First-principles data

HSE06 ΔSCF on r2SCAN+rVV10 geometries predicts that an F atom (in CHF2; bonded to C; one of 2 alike) of reacted CF2 (turned into CHF2 (with H from the slab, on Si)) on 4H-SiC(0001), with one H on each top Si atom (coverage 1.02 per nm²) (remark: not checked against measurements; other products may be lower) has a F 1s core-level shift with respect to C-bound F in gaseous CF2 of -3.94 eV. ωB97M-V/SMD//B3LYP-D4 with no outer waters predicts that the aqueous conversion of [Hf(NH2O)(OH)(H2O)5]²⁺ (distorted dodecahedral, singlet, ligand bound by 1 O on N and 1 amine N) to [Hf(NH2OH)(OH)2(H2O)3]²⁺ (octahedral, singlet, ligand bound by 1 O on N, protonated at amine N) (balanced by liquid water; ligand, in any protonation state: hydroxylamine) (remark: not checked against measurements) has a standard Gibbs free energy change at 25 °C of -1.5 kJ/mol. a collision-limit estimate on ωB97M-V//PBE0-D3(BJ) gives the gas-phase reaction AlCl2(NEtMe) → AlCl(NEtMe) + Cl (remark: not checked against measurements) an upper-limit estimate of log10(k∞ / s⁻¹) at T = 200 °C of -39.1, an upper-limit estimate of log10(k∞ / s⁻¹) at T = 300 °C of -29.3 and an upper-limit estimate of log10(k∞ / s⁻¹) at T = 400 °C of -22.5. ωB97M-V/SMD//B3LYP-D4 gives the aqueous oxidation of the Si-Ge bond of SiH2(GeH3)-GeH3 (a cluster model of SiGe) by peracetic acid with HF (1 mol dm⁻³ preassociated etchant, 3 further water molecules treated explicitly, oxidation in one elementary step) (remark: this method missed its lab check; ωB97M-V's barriers for Ge and SiGe are far above those from measured etch rates) an overall free-energy barrier ΔG‡ (25 °C, largest climb from the reactants or any earlier minimum) of 118.7 kJ/mol and a common logarithm of the transition-state theory (TST) rate per bond per second with 1 molar pre-associated etchant at 25 °C of -8.0. r2SCAN+rVV10 predicts that an O atom (in Cl4HOSi2; bonded to H and Si; accepting an H bond from O, donating an H bond to O) of the adsorbed product of the step O-Si(SiCl3)Cl2* + H2O → O-Si(SiCl3)Cl(OH)* + HCl (earlier: Si2Cl6 binds at O-H and loses Cl as HCl; SiCl3 = trichlorosilyl) on SiO2(101) (α-cristobalite, single SiOH: 4.9 nm⁻²) (coverage 0.61 × 10¹⁴ cm⁻²) (remark: the product may have lower forms) has an interatomic distance between bonded O and H atoms of 0.98 Å, an interatomic distance between bonded O and Si atoms of 1.62 Å, a H-to-acceptor distance in the hydrogen bond received from oxygen of 1.76 Å, a length of the hydrogen bond donated to oxygen, measured between H and the acceptor of 1.79 Å and a perpendicular height above the outermost heavy atom of the adsorbate-free substrate of 1.2 Å. r2SCAN gives an extra Rh atom in hydrogenated amorphous silicon carbonitride (SiCN:H) with 39% H (charge 0, mean over cells) (remark: not checked against measurements; the glass is a bond-switching model) a diffusion barrier for 10 Å of travel starting at the global-minimum site of 1.78 eV. TASK on r2SCAN geometries gives heavily doped Si (Fd-3m) with Ge substituting for 1.56% of the host atoms (7.7×10²⁰ cm⁻³) (without spin-orbit coupling, periodic arrangement of neutral dopant atoms, undoped bulk r2SCAN cell dimensions) (remark: the same calculation in HSE06 missed its lab check) a theoretical shift in bandgap energy from the undoped to the doped crystal (host-like band edges) of -0.006 eV. HSE06 gives oxygen-site nitrogen in cubic yttria (most stable geometry for each charge state) (remark: not checked against measurements) a V_rel (q = -1, EF = VBM) of 4.0 Å³, a V_rel (q = -1, EF = CBM) of -0.6 Å³, a lowest (most negative or least positive) strain derivative of the formation energy among defect orientations, (001) biaxial tension, charge state -1, Fermi level at the valence band maximum of -43 meV/%, a max. slope of formation energy vs. (001) biaxial tensile strain across orientational variants of the defect, q = -1, EF = VBM of -34 meV/%, a strain derivative of the defect formation energy for uniaxial stress along [110] (tensile strain positive), charge state -1, EF at the VBM, minimum over defect orientations of -27 meV/% and a maximum strain derivative of the defect formation energy over orientations, uniaxial tension along [110], charge state -1, Fermi level at the VBM of -4 meV/%. harmonic transition-state theory on RPBE//rev-vdW-DF2 gives the reaction Ru(cyclo[CCHCHCHCH])(Cp)* → Ru(Cp)* + cyclo[CCHCHCHCH]* on Ru/Si-terminated CsCl-type RuSi(110) (remark: the saddle has no imaginary mode on a rigid slab; the barrier may be too low, as DFT didn't follow the whole path) a log10 of the rate constant of the forward reaction in s⁻¹ at 200 °C of 2.9, a log10 of the rate constant of the forward reaction in s⁻¹ at 300 °C of 4.7, a log10 of the rate constant of the forward reaction in s⁻¹ at 400 °C of 5.9 and a log10 of the backward rate constant in site⁻¹ s⁻¹ at 300 °C and unit coverages of 6.4. r2SCAN gives an In atom (bonded to 5 O; to 6 O without the defect; 2.50 Å from the defect) at an O vacancy holding one H (charge +1; as H on metal; the missing O was bonded to 3 In and 1 Ga; nearest metals Ga at 1.9 Å, In at 2.2 Å, In at 2.4 Å, In at 2.5 Å and Ga at 3.4 Å) in amorphous indium gallium zinc oxide with an atomic ratio of In:Ga:Zn = 2:1:2 (remark: such values missed their lab check, which had only other elements; a learned potential made the glass) a ¹¹⁵In nuclear quadrupole coupling constant (C_Q) of -189 MHz and an EFG asymmetry parameter η of 0.80. r2SCAN+rVV10 gives an inhibitor layer of (dimethylamino)trimethylsilane (bound by SiMe3(NMe2) + H* → SiC3H9* + C2H7N) on Ge(100)-(2×1) with H-Ge-Ge-H surface dimers (one H per dimer atom) (1.28 nm² surface unit cell, packing density 0.8 molecules/nm²) (remark: this layer may not form) an average silicon–germanium distance for the bonds that attach the adsorbate to the surface of 2.40 Å, a mean fragment charge (Bader) for the largest adsorbed piece of a molecule of 0.32 e and a change in surface dipole moment per simulation cell from the uninhibited surface (positive when its positive end faces outward) of 0.23 e Å. r2SCAN+rVV10 predicts that the etch step (*Ge)2SiCl2 + Cl2(g) → (*Ge)SiCl3 + *GeCl (Cl2 breaking the Si-Ge back bond; once the site has reacted with 1 Cl2; Ge in place of three of the site's Si neighbours) on Si(100)-(2×1) surface with every surface dimer terminated by one Cl per atom (A = 1.18 nm² per surface cell) (remark: this method missed its lab check on barriers; a lower path may exist; includes the strain of a crowded layer) has an activation energy from the adsorbed state of 0.62 eV, a TS energy relative to separated reactants of 0.39 eV, a reverse activation energy of 2.93 eV and a maximum energy climb along the reaction path, from any state to a later one of 0.62 eV.